{"formula": "IrZnIn2", "sg": "P63/mmc", "case": "neutral Ne interstitial, 32-atom cell, from the pure elements", "xc": "r²SCAN+SOC", "remark": "doubtful: it includes the strain energy of another functional's geometry", "formation energy [eV]": 2.4}
{"formula": "MgLaNi4", "sg": "F-43m", "case": "neutral Mg vacancy, 24-atom cell", "xc": "r2SCAN meta-GGA", "mean outward shift of the defect site's first shell of neighbours [Å]": 0.018, "largest shift of a host atom [Å]": 0.355}
{"formula": "Al7P2As3Sb2", "sg": "R3m", "case": "neutral Al vacancy (site 4 of 7), 56-atom cell", "xc": "r2SCAN meta-GGA", "mean outward shift of the defect site's first shell of neighbours [Å]": -0.009, "largest shift of a host atom [Å]": 0.189}
{"formula": "Pd2AgCu3", "sg": "P4/mmm", "xc": "r2SCAN meta-GGA", "volume [Å³ per atom]": 14}
{"formula": "SrCu2O3", "sg": "Pmmn", "xc": "r2SCAN meta-GGA", "reflectance at 589 nm [%]": 8.314, "refractive index at 589 nm": 1.524, "extinction coefficient at 589 nm": 0.527, "refractive index at 193 nm": 1.554, "extinction coefficient at 193 nm": 1.076}
{"formula": "Zr2Co12P7", "sg": "P-6", "xc": "r2SCAN meta-GGA", "density of states within about 0.4 eV of the Fermi level [states/eV per atom]": 0.420, "spin polarisation near the Fermi level [%]": 14.78, "largest spin moment on one atom [μB]": 1.271}
{"formula": "SnSb2Te4", "sg": "R-3m", "case": "Cd atom occupying a Sn lattice site, sublattice concentration 1/4", "xc": "SCAN0", "calculated widest gap near the Fermi level [eV]": 1.105, "calculated gap between filled and empty levels [eV]": 1.105}
{"formula": "Pd3Ni3Ge2Si", "sg": "P-62m", "xc": "DFT (PBEsol)", "elastic constant C33 [GPa]": 225.3, "elastic constant C44 [GPa]": 98.92, "Poisson's ratio (Hill average)": 0.357, "longitudinal speed of sound in a polycrystal [km/s]": 5.382, "transverse speed of sound in a polycrystal [km/s]": 2.536, "elastic Debye temperature [K]": 362.7}
{"formula": "MgNi3 (0001)", "sg": "P6_3/mmc", "case": "d_slab = 8.2 Å", "xc": "v2-sregTM", "density of states within about 0.2 eV of the Fermi level [states/eV per atom]": 0.894, "spin polarisation near the Fermi level [%]": -59.97, "largest spin moment on one atom [μB]": 0.543}
{"formula": "cubic antiperovskite Ca3GeO", "sg": "Pm-3m", "case": "Te atom occupying a Ge lattice site, sublattice concentration 1/8", "xc": "r²SCAN+rVV10", "remark": "doubtful: the k-mesh, or the interpolation on it, may be too coarse", "substitution energy [eV]": -0.4}
{"formula": "LiAg3Ru2O6 (010)", "sg": "C2/m", "case": "d_slab = 4.4 Å", "xc": "PBEsol+DMFT", "largest lasting moment of a d shell in the paramagnet [μB]": 0.497, "largest instantaneous moment of a d shell [μB]": 1.536}
{"formula": "Hg3Zn2Se5", "sg": "Cm", "case": "neutral Hg vacancy (site 1 of 3), 30-atom cell, from the pure elements", "xc": "MS0", "remark": "doubtful: it includes the strain energy of another functional's geometry", "formation energy [eV]": 1.9}